First-principles data

Within TASK, Sc2S3 (R-3m) is found to have a median photon energy of the optical transitions of 5.565 eV.

YFeC2 (P4/nmm) (on the lattice of LuFeC2) was studied in OFR2, where its density of states within about 0.2 eV of the Fermi energy equals 0.442 states/eV per atom, its DOS spin polarization near EF equals -48.66 % and its maximum atom-resolved spin moment equals 1.004 μ_B.

trigonal TiZr3SSe7 (P3m1) ((0001) in-plane biaxial strain of +3.6%) was studied in HSE06+D3, where its calculated E_gap equals 0.90 eV.

monoclinic Zr2Hf2S7Se (Cm) (at 2 GPa) was studied in PET-OMat-S+D3(BJ) (machine-learned potential), where its average volume per atom equals 21.7 Å³ per atom.

Within DFT-LDA, monoclinic Ga4NbO8 (C2/m) is found to have a density of states within about 0.4 eV of the Fermi energy of 0.152 states/eV per atom.

Within AM05, hexagonal YRu3AlSb (P-6m2) is found to have a total magnetic moment per atom of 0.00 μ_B/atom.

Within r2SCAN meta-GGA, orthorhombic LaRuSi2 (Cmcm) is found to have a ΔEf of -0.76 eV atom⁻¹.

orthorhombic EuPtAl2 (Cmcm) was studied in r2SCAN meta-GGA, where its density of states within about 0.2 eV of the Fermi energy equals 1.144 states/eV per atom, its DOS spin polarization near EF equals 63.67 %, its GH equals 41.38 GPa, its E_Hill equals 103.0 GPa, its maximum atom-resolved spin moment equals 6.832 μ_B and its Poisson's ratio (Voigt–Reuss–Hill average) equals 0.244.

cubic Ru6CoAu (Pm-3) (fixed Ru6CoCu cell) was studied in r2SCAN meta-GGA, where its mean NN distance equals 2.399 Å and its ⟨d⟩ from the Au site to its 12 NNs equals 2.666 Å.

tetragonal Ir4ZnGa3 (P4/mmm) was studied in r2SCAN meta-GGA, where its ΔEf equals -0.46 eV atom⁻¹.

Within HSE06 hybrid DFT, monoclinic Li2CdSiSe3Te (Cm) is found to have a CBM effective mass of 0.20 m_e.

Fe3Co3Pt2 (Pmm2) was studied in GGA-PBEsol, where its total magnetic moment per atom equals 1.76 μ_B/atom.